When YAu2Sn in Fm-3m is calculated with LDA, the V/N is 20.2 Å³ per atom.